formula; case; method; remark; result
bare TiN(100); "reaction Ru(cymene)(chd) → Ru(chd)* + cymene* (Ru(cymene)(chd) = (1,3-cyclohexadiene)(p-cymene)ruthenium) at a full inhibitor layer of butanethiol (bound by BuSH → C4H9S* + ½ H2; 5.6 per nm²), less one molecule per cell,, 1.78 nm² cell, gas at 10 Pa"; transition-state theory on r²SCAN+rVV10; "not checked against measurements; a surface atom is drawn up, over an unknown barrier; from a constrained structure, not a true saddle; its electronic state is in doubt; the final products' energy is unknown; the reference layer relaxed to a lower form; with estimated vibrations"; "log10 of the net turnover frequency in s⁻¹ at 150 °C, neglecting competing reactions -73.8; log10 of the net turnover frequency in s⁻¹ at 250 °C, neglecting competing reactions -60.1; log10 of the net turnover frequency in s⁻¹ at 350 °C, neglecting competing reactions -50.9"
clean Cu(111); "reaction [C6H5S]* + HfCl4 → Cl* + [C6H5S]HfCl3 at a full inhibitor layer of benzenethiol (bound by PhSH → C6H5S* + ½ H2; 5.4 per nm²), lateral cell area 1.48 nm², under 10 Pa of gas"; transition-state theory on rev-vdW-DF2//r²SCAN+rVV10; "not checked against measurements; from a constrained structure, not a true saddle; the top may be a constrained point on the way into the layer; with estimated vibrations"; "log10 of the net turnover frequency in s⁻¹ at 150 °C, neglecting competing reactions -11.9; log10 of the net turnover frequency in s⁻¹ at 250 °C, neglecting competing reactions -9.6; log10 of the net turnover frequency in s⁻¹ at 350 °C, neglecting competing reactions -8.0"
surface-hydroxylated (-111)-oriented monoclinic HfO2 carrying 2.3 terminally bound and 2.3 bridged OH per nm²; "reaction O-H* + HfCl4 → O-HfCl3* + HCl at a full inhibitor layer of butanethiol (bound by BuSH + OH* → C4H9S* + H2O; 3.8 per nm²), less one molecule per cell,, lateral cell area 1.31 nm², under 10 Pa of gas"; transition-state theory on optB88-vdW//r²SCAN+rVV10; "not checked against measurements; from a constrained structure, not a true saddle; with estimated vibrations"; "log10 of the net turnover frequency in s⁻¹ at 150 °C, neglecting competing reactions 4.1; log10 of the net turnover frequency in s⁻¹ at 250 °C, neglecting competing reactions 4.1; log10 of the net turnover frequency in s⁻¹ at 350 °C, neglecting competing reactions 4.1"
clean Mo(110); "reaction [C4H7O]* + MoF6 → F* + [C4H7O]MoF5* at a full inhibitor layer of butanal (bound by butanal → C4H7O* + ½ H2; 5.9 per nm²), lateral cell area 1.54 nm², under 10 Pa of gas"; transition-state theory on optB88-vdW//r²SCAN+rVV10; "not checked against measurements; each molecule is taken to wait as the bound ion; from a constrained structure, not a true saddle; other bonds change too; the adsorbed precursor is ionized, so this holds only at about one per cell; the product can fall back, so it assumes a further step that takes 1 s; the top may be a constrained point on the way into the layer; with estimated vibrations"; "log10 of the net turnover frequency in s⁻¹ at 250 °C, neglecting competing reactions -7.9; log10 of the net turnover frequency in s⁻¹ at 400 °C, neglecting competing reactions -7.0; log10 of the net turnover frequency in s⁻¹ at 550 °C, neglecting competing reactions -7.9"
methylated a-SiO2 slab modeling SiOCH, bearing 2.8 Si-CH3 groups and 1.4 OH groups per nm²; reaction O-H* + Cu(dmap)2 → O-Cu(dmap)* + Hdmap (Cu(dmap)2 = bis(1-dimethylamino-2-propoxo)copper), lateral cell area 1.45 nm², under 10 Pa of gas; transition-state theory on rev-vdW-DF2//r²SCAN+rVV10; "this method missed its lab check on sticking probabilities; one patch of a glass that a learned potential made; the slab may have a lower form"; "log10 of the net turnover frequency in s⁻¹ at 150 °C, neglecting competing reactions 3.7; log10 of the net turnover frequency in s⁻¹ at 250 °C, neglecting competing reactions 3.7; log10 of the net turnover frequency in s⁻¹ at 350 °C, neglecting competing reactions 3.2; log10 of the net turnover frequency in s⁻¹ at 450 °C, neglecting competing reactions 2.5"
bare Co(0001); "reaction [C4H7O]* + Hf(NMe2)4 → NMe2* + [C4H7O]Hf(NMe2)3* (Hf(NMe2)4 = tetrakis(dimethylamido)hafnium) at a full inhibitor layer of butanal (bound by butanal → C4H7O* + ½ H2; 6.1 per nm²), 1.47 nm² cell, gas at 10 Pa"; transition-state theory on optB88-vdW//r²SCAN+rVV10; "not checked against measurements; from a constrained structure, not a true saddle; the final products' energy is unknown; with estimated vibrations"; "log10 of the net turnover frequency in s⁻¹ at 150 °C, neglecting competing reactions -81.7; log10 of the net turnover frequency in s⁻¹ at 250 °C, neglecting competing reactions -67.1; log10 of the net turnover frequency in s⁻¹ at 350 °C, neglecting competing reactions -57.2"
clean Ru(0001); "reaction CH3O3S* + H2O → MeSO3H + OH* at a full inhibitor layer of methanesulfonic acid (bound by MeSO3H → CH3SO3* + ½ H2; 5.7 per nm²), lateral cell area 1.57 nm², under 10 Pa of gas"; transition-state theory on optB88-vdW//r²SCAN+rVV10; "r2SCAN+rVV10 missed its lab check on layers' densities and losses; the loss may only thin the layer; the reference surface relaxed to a lower form; the top comes before the co-reactant splits"; "log10 of the net turnover frequency in s⁻¹ at 150 °C, neglecting competing reactions -24.6; log10 of the net turnover frequency in s⁻¹ at 250 °C, neglecting competing reactions -19.8; log10 of the net turnover frequency in s⁻¹ at 350 °C, neglecting competing reactions -16.5; log10 of the net turnover frequency in s⁻¹ at 450 °C, neglecting competing reactions -14.2"
bare W(110); "reaction [C4H7O]* + MoF6 → F* + [C4H7O]MoF5* at a full inhibitor layer of butanal (bound by butanal → C4H7O* + ½ H2; 4.0 per nm²), 1.48 nm² cell, gas at 10 Pa"; transition-state theory on rev-vdW-DF2//r²SCAN+rVV10; "not checked against measurements; from a constrained structure, not a true saddle; the adsorbed precursor is ionized, so this holds only at about one per cell; the product can fall back, so it assumes a further step that takes 1 s; the top may be a constrained point on the way into the layer; with estimated vibrations"; "log10 of the net turnover frequency in s⁻¹ at 250 °C, neglecting competing reactions -3.4; log10 of the net turnover frequency in s⁻¹ at 400 °C, neglecting competing reactions -5.5; log10 of the net turnover frequency in s⁻¹ at 550 °C, neglecting competing reactions -6.8"
amorphous Si3N4 surface with 4.3 NH2 nm⁻² and 4.3 NH nm⁻²; reaction N-H* + Ni(dmap)2 → N-Ni(dmap)* + Hdmap (Ni(dmap)2 = bis(1-dimethylamino-2-propoxo)nickel), lateral cell area 2.33 nm², under 10 Pa of gas; transition-state theory on r²SCAN+rVV10; "this method missed its lab check on sticking probabilities; a lower, reacted state exists; a structure isn't fully relaxed; an upper limit; its edge-sharing tetrahedra may be unusually reactive; its electronic state is in doubt; one patch of a glass that a learned potential made; the slab has a lower form"; "log10 of the net turnover frequency in s⁻¹ at 150 °C, neglecting competing reactions -2.2; log10 of the net turnover frequency in s⁻¹ at 250 °C, neglecting competing reactions -1.6; log10 of the net turnover frequency in s⁻¹ at 350 °C, neglecting competing reactions -1.5; log10 of the net turnover frequency in s⁻¹ at 450 °C, neglecting competing reactions -1.4"
(0001)-oriented hexagonal La2O3 with a hydroxyl-terminated surface carrying 10.0 OH sites per nm²; "reaction MoO2Cl2 → MoO2Cl* + Cl* at a full inhibitor layer of butanethiol (bound by BuSH + OH* → C4H9S* + H2O; 5.8 per nm²), less one molecule per cell,, lateral cell area 1.20 nm², under 10 Pa of gas"; transition-state theory on r²SCAN+rVV10; "not checked against measurements; from a constrained structure, not a true saddle; in the adsorbed product the ligand only bridges to the surface; the product can fall back, so it assumes a further step that takes 1 s; the slab has a lower form; the surface has many forms, and lower ones may exist; the top may be a constrained point on the way into the layer; the top of the way in, as none of the reaction's own was located; with estimated vibrations"; "log10 of the net turnover frequency in s⁻¹ at 250 °C, neglecting competing reactions -8.4; log10 of the net turnover frequency in s⁻¹ at 400 °C, neglecting competing reactions -9.8; log10 of the net turnover frequency in s⁻¹ at 550 °C, neglecting competing reactions -10.6"
amorphous Al2O3 surface with an OH density of 7.2 nm⁻²; reaction GeCl4 → GeCl3* + Cl* (with one of the surface's OH pulled off it and onto the Ge, so that the unit has no bond to the surface), lateral cell area 1.11 nm², under 10 Pa of gas; transition-state theory on r²SCAN+rVV10; "this method missed its lab check on sticking probabilities; a lower path may exist; a product has no bond to the surface, and might desorb; includes a surface proton's move; one patch of a glass that a learned potential made; the product can fall back, so it assumes a further step that takes 1 s; the saddle may be that of another motion; the slab has a lower form; with estimated vibrations"; "log10 of the net turnover frequency in s⁻¹ at 150 °C, neglecting competing reactions -0.9; log10 of the net turnover frequency in s⁻¹ at 250 °C, neglecting competing reactions -3.1; log10 of the net turnover frequency in s⁻¹ at 350 °C, neglecting competing reactions -4.8; log10 of the net turnover frequency in s⁻¹ at 450 °C, neglecting competing reactions -6.0"
wurtzite CoO(0001) with 5.7 bridging OH per nm² (a model of cobalt's native oxide); reaction OH* + EtOH → OEt* + H2O (EtOH = ethanol), 1.40 nm² cell, gas at 10 Pa; transition-state theory on rev-vdW-DF2//r²SCAN+rVV10; "this method missed its lab check on sticking probabilities; an upper limit; includes a rearrangement of the surface; no saddle was found; this method nearly closes the oxide's gap"; "log10 of the net turnover frequency in s⁻¹ at 150 °C, neglecting competing reactions 4.6; log10 of the net turnover frequency in s⁻¹ at 250 °C, neglecting competing reactions 4.5; log10 of the net turnover frequency in s⁻¹ at 350 °C, neglecting competing reactions 4.5; log10 of the net turnover frequency in s⁻¹ at 450 °C, neglecting competing reactions 4.4"
bare Rh(111); reaction MoF6 → MoF5* + F*, 0.99 nm² cell, gas at 10 Pa; transition-state theory on rev-vdW-DF2//r²SCAN+rVV10; "this method missed its lab check on sticking probabilities; its electronic state is in doubt; r2SCAN+rVV10's magnetism here may be an artefact; the product can fall back, so it assumes a further step that takes 1 s"; "log10 of the net turnover frequency in s⁻¹ at 150 °C, neglecting competing reactions -5.8; log10 of the net turnover frequency in s⁻¹ at 250 °C, neglecting competing reactions -7.0; log10 of the net turnover frequency in s⁻¹ at 350 °C, neglecting competing reactions -7.9; log10 of the net turnover frequency in s⁻¹ at 450 °C, neglecting competing reactions -8.4"
amorphous TiO2 with 4.1 OH per nm², carrying the product of O-H* + MoO2(acac)2 → O-MoO2(acac)* + Hacac; reaction MoO2(acac)* + H2 → MoHO(OH)(acac)*, 1.46 nm² cell, gas at 10 Pa; transition-state theory on r²SCAN+rVV10; "not checked against measurements; one patch of a glass that a learned potential made; the precursor's own reaction is doubtful; the product can fall back, so it assumes a further step that takes 1 s; with estimated vibrations"; "log10 of the net turnover frequency in s⁻¹ at 150 °C, neglecting competing reactions -20.4; log10 of the net turnover frequency in s⁻¹ at 250 °C, neglecting competing reactions -18.6; log10 of the net turnover frequency in s⁻¹ at 350 °C, neglecting competing reactions -17.4; log10 of the net turnover frequency in s⁻¹ at 450 °C, neglecting competing reactions -16.5"